Crystal & Space group & Case & expt. & Method & Remark & Result \\
\hline
Os$_3$ReB$_4$ & P$\bar{6}$m2 & - & - & phonons alone in r2SCAN, at 300 K & - & mean free path of conduction electrons at 300 K with the r2SCAN meta-GGA 13.2 nm \\
TiZnCuCsSe$_4$ & Ama2 & - & - & HSEsol & without LO-TO splitting & highest-frequency Γ mode without LO–TO splitting 377 cm-1 \\
Hg5Te4Se & R3m & - & - & r2SCAN+rVV10 & - & shear modulus 13 GPa; elastic modulus 35 GPa \\
Al$_3$CdLiP$_4$ & P$\bar{4}$m2 & - & - & r2SCAN+rVV10 & - & shear modulus 49 GPa; elastic modulus 123 GPa \\
Ir & - & - & density = 22420 kg/m³ (fcc, 290 K), cohesive energy = 690 kJ/mol (298 K, enthalpy of atomisation) & r2SCAN & - & density ρ 22.47 g/cc; E$_{hull}$ (compound itself excluded from the hull) 0 meV atom⁻¹; energy of cohesion 7.12 eV/atom; DOS at E$_F$ 0.87 per eV per atom \\
Sn$_4$Te$_3$ & R$\bar{3}$m & - & - & rev-vdW-DF2 & - & calculated VBM–CBM gap 0.00 eV \\
Ti$_4$CsGe$_4$Te$_4$ & Cmmm & spin-orbit: if heavy & - & the Boltzmann equation for a metal (on r2SCAN's electron-phonon coupling, with PBEsol's spin-orbit correction) & - & phonon contribution to the electrical resistivity at 300 K at the r2SCAN level, with any spin-orbit coupling (SOC) correction included 29.08 μΩ-cm; electrical resistivity due to phonon scattering at 300 K along the least resistive direction 19.43 μΩ-cm; electrical resistivity anisotropy ratio (max/min) 105.30; electronic mean free path ℓ at T = 300 K from r²SCAN, with any spin–orbit coupling correction included 10.9 nm; Drude relaxation time at 300 K (r2SCAN, with any spin-orbit correction) 25.0 fs; electrical resistivity of a square nanowire 8 nm wide at 300 K (r2SCAN, with any SOC correction) 30.7 μΩ-cm \\
Ta$_5$Sb$_2$As & I4/mcm & - & - & r2SCAN+rVV10 & - & density ρ 14.20 g/cc; E$_{hull}$ (compound itself excluded from the hull) 226 meV atom⁻¹; energy of cohesion 6.39 eV/atom; DOS at E$_F$ 0.63 per eV per atom \\
GaN$_3$ & C2/c & - & - & r2SCAN with independent particles and HSE06's gap, where absorption reaches 1 per μm & by direct transitions alone, 0.63 eV above the indirect gap & photon energy at α = 1 × 10⁴ cm⁻¹ 2.83 eV \\
Al$_4$ZnNi & R$\bar{3}$m & - & - & PBEsol & - & bulk modulus B 96 GPa \\
rosickyite (S) & - & (021) surface & - & r2SCAN+rVV10 & - & surface energy per unit area 0.14 J/m² \\
MgHfB$_2$O$_6$ & R$\bar{3}$ & - & - & r2SCAN & - & α$_V$/3 at 300 K (r2SCAN, full QHA) 6.8 ×10⁻⁶ K⁻¹; percentage of the positive CTE contribution offset by negative-Grüneisen modes at 300 K (r2SCAN) 1 %; minimum principal CTE α$_{min}$ at 300 K (r2SCAN) 3.1 ×10⁻⁶ K⁻¹; r2SCAN linear thermal expansion coefficient (LTEC) along the direction of maximum expansion at 300 K 13.6 ×10⁻⁶ K⁻¹ \\
SnGa$_2$Se$_3$ & R3m & - & - & r2SCAN+rVV10 & - & bulk modulus B 26 GPa \\
NbSbO$_4$ & Pna2$_1$ & - & - & r2SCAN & - & formation energy from the elements -2.30 eV/atom \\
Y$_2$LaCa$_3$Se$_2$S$_3$I$_2$ & R3m & - & - & r2SCAN+rVV10 & - & lowest plasma energy E$_p$ over electric-field directions 0.08 eV; ratio of the two largest principal plasma energies (smaller/larger) 1; fraction of incident solar radiation absorbed by a flat surface 56 %; visible light transmission (VLT) at 200 nm film thickness 13 %; quasi-static Q$_{LSPR}$ (−ε$_1$/ε$_2$) at 555 nm 0.00; reflectance (555 nm) 6 % \\
Ba4Bi2Te & I-42d & temperature: 900, bands: hse06, carriers: electrons, doping: 19 & - & strained cells' levels (r2SCAN, without spin-orbit coupling) & - & conduction-band deformation potential 2.6 eV \\
PdK$_2$Te & Cmcm & - & - & HSE06 & - & calculated VBM–CBM gap 1.48 eV \\
GaZnHgCuSeS$_3$ & P1 & bands: hse06, direction: fastest, kelvin: 300, field: 100, length: 50 & - & ensemble Monte Carlo (on r2SCAN's valleys corrected by HSE06) & - & electron v$_{avg}$ from x = 0 to 50 nm under an applied field of 100 kV/cm 3.07 10⁷ cm/s; longitudinal electron mobility (∥ E, Monte Carlo) 750 cm² V⁻¹ s⁻¹ \\
CsBiC$_2$O$_6$ & P2$_1$ & - & - & rev-vdW-DF2 & - & calculated VBM–CBM gap 3.89 eV \\
HfTa2N & P4/nmm & - & - & the bands' velocities (r2SCAN, with PBEsol's spin-orbit correction) & - & plasma frequency ω$_p$ (r²SCAN, with any spin-orbit correction) 4.42 eV \\
ScRh2In & I4/mmm & (100) surface & - & r2SCAN & - & surface energy per unit area 1.69 J/m² \\
InNaCl$_2$ & Cm & - & - & r2SCAN+rVV10 & - & volume 26.4 Å³ per atom \\
LiCaN4 & P4/mmm & - & - & r2SCAN & - & majority-minus-minority spin polarisation of the current 0.00 %; lowest plasma frequency ω$_p$ along any direction 1.58 eV; plasma frequency maximized over polarization directions 4.61 eV; ρλ figure of merit 14.3 10⁻¹⁶ Ω m²; minimum ρλ over the transport axes 10.2 10⁻¹⁶ Ω m²; ρ$_{0λ}$ along the worst transport axis 76.2 10⁻¹⁶ Ω m² \\
VBO$_4$ & P2/c & - & - & r2SCAN+U & - & volume 11.8 Å³ per atom \\
AlMg$_2$NaSe$_4$(110) surface & Pmn2$_1$ & - & - & r2SCAN & - & E$_{vac}$ − E$_{VBM}$ 5.66 eV \\
PdYGeSi & Cmcm & - & - & r2SCAN+rVV10, from the Fermi surface & - & mean intraband plasma frequency 4.77 eV \\
Sn$_2$Ba & P$\bar{3}$m1 & - & - & HSE06 with spin-orbit coupling & - & HSE06+SOC band gap 0.00 eV; signed inversion gap at the HSE06 level (positive if normal, negative if inverted) -1.52 eV \\
ZnCdCaSb$_2$ & P3m1 & temperature: 300 & - & r2SCAN & - & r2SCAN BTE lattice thermal conductivity along c at 300 K 0.61 W m-1 K-1 \\
Zn$_2$CuTe$_2$I & P3m1 & temperature: 300 & - & HSE06 & - & maximum directional lattice thermal conductivity κ$_{lat}$ at T = 300 K (BTE with HSE06 force constants) 3.58 W m-1 K-1; HSE06-BTE average κ$_{lat}$ at 300 K with no isotope scattering 3.31 W m-1 K-1; Γ$_{4ph}$/Γ$_{total}$ of heat-carrying phonons (HSE06, 300 K) 21 %; phonon mean-free-path at a normalised accumulated thermal conductivity of 0.5 at 300 K (Peierls–Boltzmann equation, HSE06) 87.3 nm; a-axis lattice thermal conductivity at 300 K (BTE, HSE06) 3.58 W m-1 K-1; b-axis lattice thermal conductivity at 300 K (HSE06, phonon BTE) 3.58 W m-1 K-1 \\
Ba$_3$SiO & Pnma & temperature: 600, bands: hse06, carriers: electrons, doping: 19 & - & perturbation theory (r2SCAN) & - & ε$_∞$ used in AMSET 13.8 \\
IrRhCa(103) surface & P4$_1$22 & - & - & r2SCAN & - & surface energy per unit area 1.74 J/m² \\
Ga$_2$Cd$_3$As$_2$Se$_2$S & Imm2 & - & - & r2SCAN & - & formation energy from the elements -0.62 eV/atom \\